a-InGaZnO4 at a low density of 5.24 g/cm³, H atom (neighbours Ga at 1.64 Å (which has 3 O), Ga at 1.80 Å (3 O); nearest O at 2.67 and 2.82 Å) at an O vacancy holding one H (charge +1; as H on metal; the missing O was bonded to 2 Ga and 1 Zn; nearest metals Ga at 1.8 Å, Ga at 1.9 Å, Zn at 2.6 Å, Zn at 3.0 Å and Zn at 3.2 Å) | r²SCAN (remark: such values missed their lab check, which had only other elements; a learned potential made the glass) | quadrupole coupling C_Q of ²H 0.064 MHz | field-gradient asymmetry η 0.41
a-InGaZnO (In:Ga:Zn = 2:2:1), H atom (of a hydroxyl; nearest O at 0.976 and 2.04 Å; its O has Zn at 2.00 Å (which has 4 O), In at 2.18 Å (6 O)) at interstitial H (charge +1; as a hydroxyl; nearest metals Zn at 2.4 Å, Zn at 2.4 Å, In at 2.7 Å, In at 3.4 Å and Ga at 3.5 Å) | HSE06 on r2SCAN geometries (remark: such values missed their lab check, which had only other elements; a learned potential made the glass) | quadrupole coupling C_Q of ²H 0.266 MHz | field-gradient asymmetry η 0.07
amorphous In-Ga-Zn oxide (In:Ga:Zn = 2:1:2), H atom (neighbours In at 1.88 Å (which has 5 O), In at 1.89 Å (4 O); nearest O at 2.45 and 2.60 Å) at an O vacancy holding one H (charge -1; as H on metal; the missing O was bonded to 3 In and 1 Ga; nearest metals Ga at 1.6 Å, In at 2.2 Å, In at 2.4 Å, In at 2.5 Å and Ga at 3.4 Å) | LAK on r2SCAN geometries (remark: such values missed their lab check, which had only other elements; a learned potential made the glass; the structure isn't a minimum in HSE06; it may ionize in a larger cell; metals trap two of the electrons, and in HSE06 such forms are almost never as stable as charge +1) | quadrupole coupling C_Q of ²H 0.076 MHz | field-gradient asymmetry η 0.12
a-InGaZnO (In:Ga:Zn = 2:1:1), H atom (of a hydroxyl; nearest O at 1.006 and 1.60 Å; its O has Zn at 1.97 Å (which has 4 O), Zn at 2.02 Å (4 O), In at 2.24 Å (6 O)) at interstitial H (charge +1; as a hydroxyl; nearest metals Zn at 2.2 Å, Ga at 2.4 Å, Zn at 2.4 Å, In at 2.6 Å and In at 2.8 Å) | HSE06 on r2SCAN geometries (remark: such values missed their lab check, which had only other elements; a learned potential made the glass) | quadrupole coupling C_Q of ²H 0.173 MHz | field-gradient asymmetry η 0.07
amorphous In-Zn oxide (In:Zn = 1:1), H atom (neighbours Zn at 1.78 Å (which has 4 O), In at 1.93 Å (5 O), Zn at 2.01 Å (4 O); nearest O at 2.31 and 2.56 Å) at interstitial H (charge -1; as H on metal; nearest metals Zn at 1.8 Å, In at 1.9 Å, Zn at 2.0 Å, Zn at 3.0 Å and In at 3.1 Å) | LAK on r2SCAN geometries (remark: such values missed their lab check, which had only other elements; a learned potential made the glass; it may ionize in a larger cell; usually not the lowest form at this charge) | quadrupole coupling C_Q of ²H 0.053 MHz | field-gradient asymmetry η 0.31
amorphous oxide of In and Zn in the atomic ratio 1:3, H atom (of a hydroxyl; nearest O at 0.985 and 1.67 Å; its O has Zn at 1.97 Å (which has 4 O), Zn at 2.17 Å (5 O), Zn at 2.37 Å (5 O)) at interstitial H (charge -1; as a hydroxyl; nearest metals Zn at 2.3 Å, Zn at 2.4 Å, Zn at 2.5 Å, Zn at 2.7 Å and Zn at 2.9 Å) | r²SCAN (remark: such values missed their lab check, which had only other elements; a learned potential made the glass; it may ionize in a larger cell; metals trap two of the electrons, and in HSE06 such forms are almost never as stable as charge +1; includes a lasting rearrangement of the glass) | quadrupole coupling C_Q of ²H 0.230 MHz | field-gradient asymmetry η 0.03
a-InGaZnO (In:Ga:Zn = 4:1:1), H atom (neighbours In at 1.86 Å (which has 5 O), In at 2.16 Å (6 O), In at 2.45 Å (6 O); nearest O at 2.40 and 2.44 Å) at interstitial H (charge -1; as H on metal; nearest metals In at 1.9 Å, In at 2.2 Å, In at 2.5 Å, In at 2.6 Å and Zn at 3.2 Å) | LAK on r2SCAN geometries (remark: such values missed their lab check, which had only other elements; a learned potential made the glass; usually not the lowest form at this charge; includes a lasting rearrangement of the glass) | quadrupole coupling C_Q of ²H 0.038 MHz | field-gradient asymmetry η 0.48
amorphous In-Ga-Zn oxide (In:Ga:Zn = 3:1:2), H atom (neighbours In at 1.98 Å (which has 4 O), In at 2.08 Å (5 O); nearest O at 2.53 and 2.58 Å) at an O vacancy holding one H (charge -1; as H on metal; the missing O was bonded to 3 In and 1 Zn; nearest metals In at 1.7 Å, In at 2.1 Å, In at 2.5 Å, In at 2.7 Å and Zn at 3.7 Å) | r²SCAN (remark: such values missed their lab check, which had only other elements; a learned potential made the glass; it may ionize in a larger cell; metals trap two of the electrons, and in HSE06 such forms are almost never as stable as charge +1) | quadrupole coupling C_Q of ²H 0.037 MHz | field-gradient asymmetry η 0.13
amorphous In-Ga-Zn oxide (In:Ga:Zn = 1:3:2), H atom (neighbours Ga at 1.57 Å (which has 3 O); nearest O at 2.54 and 2.74 Å) at interstitial H (charge -1; as H on metal; nearest metals Ga at 1.6 Å, Ga at 2.4 Å, Zn at 2.4 Å, Ga at 2.8 Å and Zn at 2.9 Å) | HSE06 on r2SCAN geometries (remark: such values missed their lab check, which had only other elements; a learned potential made the glass; usually not the lowest form at this charge; includes a lasting rearrangement of the glass) | quadrupole coupling C_Q of ²H 0.070 MHz | field-gradient asymmetry η 0.05